Computed values

formula  case  theory  remark  result
gas-phase reaction Co(EtCp)2 → Co(EtCp) + EtCp  -  a collision-limit estimate on r2SCAN-D4//PBE0-D3(BJ) with Lindemann falloff  not checked against measurements; a ground state's spin is unsure  log10 of the upper limit to the rate constant in s⁻¹ at 300 °C in 100 Pa of N2 -14.1
reaction Ru(acac)2(CO)2(g) + 2 SiH4(g) → Ru(s) + 2 SiH3OC(CH3)(CHC(CH3)(O))(g) + 1/4 Hacac(g) + 3/4 CO2(g)  Hacac: acetylacetone (enol), acac: acetylacetonate  rev-vdW-DF2  this method missed its lab check, putting depositions too far uphill  ZPE-uncorrected reaction energy (electronic energies only) -1.30 eV; ΔG at 200 °C with each gas at 1 bar -1.23 eV; ΔG at 300 °C with each gas at 1 bar -1.25 eV; ΔG at 400 °C with each gas at 1 bar -1.28 eV